{"formula": "GeO4PbSr", "sg": "P212121, No. 19", "case": "T = 600 K", "xc": "r2SCAN", "lattice heat conductivity [W m⁻¹ K⁻¹]": 0.97, "isotope-pure lattice thermal conductivity (LTC) [W m⁻¹ K⁻¹]": 0.97, "κ_ph with boundary scattering for 100 nm grains [W m⁻¹ K⁻¹]": 0.87, "lattice component of thermal diffusivity [mm²/s]": 0.39, "constant-volume heat capacity [MJ/(m³ K)]": 2.48, "heat-capacity-weighted anharmonic linewidth (% of frequency)": 7.4}